| formula | functional | remark | activation barrier from the adsorbed reactant [eV] |
|---|---|---|---|
| the reaction CH3C* → CH2C* + H* on Si/Ti-terminated Ti5Si3(0001) | rev-vdW-DF2 | this method missed its lab check; the program warned about an electronic state; the barrier may be too low, as DFT didn't follow the whole path | 0.81 |
| AlH(N(CH3)3)* → AlH* + N(CH3)3* on the Mo(110) surface | r2SCAN+rVV10//rev-vdW-DF2 | the same calculation in rev-vdW-DF2 missed its lab check | 1.43 |